When InZnI3 in C2/m is calculated with r²SCAN+rVV10, the hole effective mass (harmonic mean over directions) is 0.720 m_e.

We ran PET-OMat-S+D3(BJ) (machine-learned potential) on Hg3Pb2Te5 in I-4m2 and found that its formation energy is -0.07 eV/atom.